## Ca₂TiPtO₆ (C2/m), -1% biaxial strain in the (010) plane
PBEsol results
longest distance from Ti to its first shell of neighbours: 2.014 Å
strain normal to the (010) plane: 0.444 %

## MnFe₂Ni₅ (C222), +3% biaxial strain in the (001) plane
MACE-MPA-0 (machine-learned potential) results
volume: 12.0 Å³ per atom

## Mo2CrN3 (Cmc21)
PBEsol results
volume: 9.2 Å³ per atom

## Ag2Cu3NiSn2 (Pm), -3% biaxial strain in the (100) plane
WC results
density of states within about 0.2 eV of the Fermi level: 0.359 states/eV per atom